First-principles data

## unsupported 6-cation-layer HfO₂ (001) slab cleaved from the antipolar Pbca phase, indices referred to a 10.0 × 5.2 × 5.0 Å cell, clean surfaces, 2 Gd substituting for Hf and 1 O vacancy per 52 Å² surface cell, dopants in the top cation layer
one-shot HSE06 on r2SCAN+rVV10 orbitals and geometries results
remark: not checked against measurements
E_sol (from bixbyite Gd₂O₃, releasing m-HfO₂): -0.299 eV per Gd